Calculated properties

Crystal; Case; Functional; Remark; Result
a-InGaZnO4 obtained at a quenching rate of 3 K ps⁻¹; O atom (bonded to 2 In and 1 Zn at 1.93 to 2.14 Å), defect-free, melt-quenched sample 5; r2SCAN; "such values missed their lab check; a learned potential made the glass"; "oxygen-17 quadrupolar coupling C_Q 4.24 MHz; EFG tensor asymmetry 0.33"
amorphous In-Ga-Zn-O (In:Ga:Zn = 1:3:2); O atom (bonded to 1 In, 1 Ga and 2 Zn at 1.89 to 2.25 Å), defect-free, melt-quenched sample 7; r²SCAN with semicore states; "such values missed their lab check; a learned potential made the glass"; oxygen-17 quadrupolar coupling C_Q 1.70 MHz
amorphous In-Ga-O with In:Ga = 1:1; "O atom (bonded to 4 In; 3.03 Å from the defect) at an O vacancy (charge 0; the missing O was bonded to 3 In and 1 Ga; nearest metals Ga at 1.8 Å, In at 1.8 Å, In at 2.2 Å, In at 2.5 Å and Ga at 3.3 Å)"; r2SCAN; "such values missed their lab check; a learned potential made the glass"; "oxygen-17 quadrupolar coupling C_Q 4.70 MHz; EFG tensor asymmetry 0.19"
amorphous In-Ga-O with In:Ga = 3:1; O atom (bonded to 3 In and 1 Ga at 1.86 to 2.26 Å), defect-free, melt-quenched sample 2; LAK on r²SCAN geometries; "such values missed their lab check; a learned potential made the glass"; oxygen-17 quadrupolar coupling C_Q -2.14 MHz
amorphous In-Ga-Zn-O (In:Ga:Zn = 3:1:1); "O atom (bonded to 3 In and 1 Ga; 3.56 Å from the defect) at interstitial H (charge -1; as a hydroxyl; nearest metals In at 2.7 Å, In at 2.7 Å, In at 3.0 Å, In at 3.3 Å and In at 3.5 Å)"; LAK on r²SCAN geometries; "such values missed their lab check; a learned potential made the glass; it may ionize in a larger cell; metals trap two of the electrons, and in HSE06 such forms are almost never as stable as charge +1"; oxygen-17 quadrupolar coupling C_Q -2.30 MHz